Computed values

LDA run on anti-aligned bilayer SnSe2 under interlayer sliding (initial stacking AbC AcB, final stacking AbC BaC), at +4% biaxial strain, sites lettered from the bottom, anions in capitals (remark: not checked against measurements) finished: lattice constant (fixed at the lone layer's with this strain) = 3.922 Å, change in the electrostatic potential step (vacuum above minus below) = -115.9 mV, switchable 2D polarization (half the magnitude of the change in the vertical dipole per area) = 0.513 pC/m, sliding barrier = 46.51 meV per unit cell, sliding barrier per area = 3.491 meV/Å², peak interlayer shear stress = 810 MPa
r2SCAN molecular dynamics run on SiC [F-43m], recoiling C atom, bonded to 4 Si, 184-atom cell at 0 K, kicked along [0.75 0.4 1], 54° from pointing at a bonded neighbour, on a line that passes 1.0 Å from the C atom 2.9 Å ahead, one trajectory after a recoil of 27.1 eV finished: kinetic energy of the struck atom (at 23.74 fs) = 5.94 eV, kinetic energy of the struck atom (at 36.39 fs) = 1.89 eV, kinetic energy of the struck atom (at 55.94 fs) = 0.30 eV, kinetic energy of the struck atom (at 82.42 fs) = 0.50 eV, kinetic energy of the struck atom (at 121.81 fs) = 0.82 eV, kinetic energy of the struck atom (at 181.83 fs) = 0.57 eV
r2SCAN on HSE06 geometries run on diamond cubic Si [Fd-3m], Ir on Si's site, charge 0, spin 1/2, about C3v symmetry, nucleus: Si with 4 Si at 2.35 to 2.36 Å, 7.62 Å from the atom with the most spin, mean of 3 alike finished: net spin on the atom (in its Voronoi cell) = 0.009 electrons
HSE06 on r2SCAN geometries run on amorphous phase of InGaZnO4 (270 K/ps quench), O atom (bonded to 2 In and 1 Ga at 1.90 to 2.24 Å), defect-free, quenched sample 4 (remark: such values missed their lab check; a learned potential made the glass) finished: quadrupole coupling C_Q of ¹⁷O = 4.94 MHz